Calculated properties

a-Si₂₈.₈B₇.₇O₅₂.₁N₁₁.₄ / r2SCAN (remark: a learned potential made the glass) / static dielectric constant ε_0 4.26
amorphous germanium-silicon-tellurium (27 at.% Ge, 42 at.% Si and 31 at.% Te) / r2SCAN (remark: a learned potential made the glass) / static dielectric constant ε_0 17.2